Simulation summary

## zincblende SiC, interstitial Cr atom (Cr$_\text{i}$), at the energy minimum of the migration path
DFT-r2SCAN results
remark: not checked against measurements
diagonal component of the isotropic elastic dipole tensor, P$_{11}$ = P$_{22}$ = P$_{33}$ (charge state +1, E$_F$ at VBM, positive for lattice expansion): 18.1 eV

## Rh (space group Fm$\bar{3}$m, cubic), interstitial O atom (O$_\text{i}$), at the energy minimum of the migration path
DFT-PBEsol results
remark: this method missed its lab check
principal value of the isotropic elastic dipole tensor, P (positive = expansive): 21.1 eV

## CaF2-type CoSi$_2$, Ir substitutional on Co (IrCo)
RPBE results
remark: not checked against measurements
principal value of the isotropic elastic dipole tensor, P (positive = expansive): 8.5 eV

## zincblende GaAs, interstitial Mn atom (Mn$_\text{i}$), at the energy minimum of the migration path
DFT-HSE06 results
remark: the same calculation in r2SCAN missed its lab check
diagonal component of the isotropic elastic dipole tensor, P$_{11}$ = P$_{22}$ = P$_{33}$ (charge state +2, E$_F$ at VBM, positive for lattice expansion): 8.7 eV